Calculated properties

| formula | space group | case | functional | result |
|---|---|---|---|---|
| MnPt4PdAs | P4/mmm | neutral vacant Pd site, 28-atom supercell | GGA-PBEsol | electronic DOS in a window of about ±0.4 eV centered on the Fermi energy 0.442 states/eV per atom; spin polarization near E_F 37.76 %; total magnetization of the cell 17.78 μ_B; maximum atom-resolved spin moment 3.928 μ_B |
| Heusler LiNi2Ge | - | Au replacing Ni, substitution level 1/16 | r²SCAN-L | electronic DOS in a window of about ±0.4 eV centered on the Fermi energy 0.590 states/eV per atom |
| TaRh2 (0 1 0) | Cmmm | 11.9 Å thick film | PET-OMat-S (machine-learned potential) | surface formation energy 2.6 J/m² |
| La4Bi2AsTe | P2/m | - | HSEsol | electronic DOS in a window of about ±0.4 eV centered on the Fermi energy 0.283 states/eV per atom |
| Zn2SiO5 | Cm | - | DD-RSH-CAM | theoretical max. energy gap near E_F 7.000 eV; theoretical E_LUMO − E_HOMO 7.000 eV |
| BeZnS2 | Cm | - | r²SCAN | conduction-band effective mass 0.40 mₑ |
| ZrMo3S5Te3 | P3m1 | - | r²SCAN+D3(BJ) | lattice parameter along the a axis 3.347 Å; lattice parameter c 26.20 Å |
| GaAl2P3 | P3m1 | B replacing Ga (site 2 of 2), substitution level 1/8 | DD-r²SCANH | theoretical max. energy gap near E_F 2.207 eV; theoretical E_LUMO − E_HOMO 2.207 eV |